Computed values

1. NaAcTi2O6 (space group Amm2), ion: Na, by: vacancy, directions: 1: rev-vdW-DF2 (on a learned potential's structures, which DFT didn't relax again where its forces were small, with any size correction from that potential's own relaxations) Na vacancy migration barrier 1.25 eV